First-principles data

BaO$_{6}$PbTe (P312) | LDA | electron effective mass 0.43 m_e